Computed values

We ran GGA-PBEsol on Ca2MgZn3 (P63/mmc, hexagonal) and found that its DOS near EF (about ±0.4 eV) is 0.548 states/eV per atom.

We ran r²SCAN+SOC on a P_Se center in Se4Ti5 (I4/m, tetragonal) (1 of 12 replaced) (remark: doubtful: it includes the strain energy of another functional's geometry) and found that its substitutional energy is 0.27 eV.

We ran GGA-PBEsol on B2Cu2O6Sr (I4/mcm, tetragonal) (remark: not the ground state) and found that its highest spin moment of any atom is 0.607 μ_B.

We ran rev-vdW-DF2 on a Si_N center in NO3Sc3 (P21/m, monoclinic) (1 of 4 replaced) and found that its net spin magnetization integrated over the cell is 0.912 μ_B and its highest spin moment of any atom is 0.182 μ_B.

When a V_Zr⁰ center in MnRh2Zr (P4/mmm, tetragonal) (supercell of 32 atoms) is calculated with r2SCAN meta-GGA (remark: not the ground state), the DOS near EF (about ±0.4 eV) is 0.361 states/eV per atom, the spin polarization near the Fermi level is 3.40 %, the net spin magnetization integrated over the cell is 38.6 μ_B and the highest spin moment of any atom is 4.192 μ_B.

We ran v2-sregTM on a (110) slab of NiRh3 (Pmmm, orthorhombic) (6.5 Å thick film) and found that its DOS near EF (about ±0.2 eV) is 1.586 states/eV per atom, its spin polarization near the Fermi level is 3.71 % and its highest spin moment of any atom is 0.837 μ_B.

When a (10-10) slab of GaLaNi2 (R-3m, rhombohedral) (12.0 Å thick film) is calculated with HSE06 hybrid DFT (remark: doubtful: it includes the strain energy of another functional's geometry), the surface energy per unit area is 1.52 J/m^2.

We ran GGA-PBEsol on an Ag_Mn center (12-fold site) in antiperovskite Mn4N (1 of 32 replaced) (remark: doubtful) and found that its substitutional energy is 0.41 eV.

When a Ca_Mg center (next to 2 Cu, 2 La and 8 Mg) in CuLaMg4 (P-62m, hexagonal) (1 of 24 replaced) is calculated with HSE03, the DOS near EF (about ±0.4 eV) is 0.538 states/eV per atom.

When a (010) slab of BiCuS3Sr (P21/m, monoclinic) (7.9 Å thick film) is calculated with PBEsol+D3(BJ), the ionization energy is 4.39 eV.

We ran DFT-LDA on a V_H⁰ center (site 1 of 3) in B4H16LiY (P-42m, tetragonal) (supercell of 44 atoms) and found that its net spin magnetization integrated over the cell is 1 μ_B and its highest spin moment of any atom is 0.119 μ_B.

We ran r²SCAN+rVV10 on Cd substituting for Li in RbLiZnO2 (I-4m2) (1 in 5) (remark: doubtful: it includes the strain energy of another functional's geometry) and found that its substitutional energy is 4.52 eV.

We ran r²SCAN+D3(BJ) on a K_Ca center in CaGe2O5 (Pbam, orthorhombic) (1 of 4 replaced) and found that its substitutional energy is 6.41 eV.

When vanadium on the Mo site (site 2 of 3) in Mo5Ti2 (R-3m, rhombohedral) (1 of 20 replaced) is calculated with HSE06 hybrid DFT, the DOS near EF (about ±0.4 eV) is 0.705 states/eV per atom.

When Sc substituting for Ti in TiSiC2 (Pmc21) (1 in 8) is calculated with MACE-MPA-0 (machine-learned potential), the substitutional energy is -0.01 eV.

When a V_Ta⁰ center (next to 8 Ta) in Ta3W (P4/mmm, tetragonal) (in the tungsten-rich limit, using a cell of 32 atoms) is calculated with GGA-PBEsol, the ΔEf is 2.83 eV.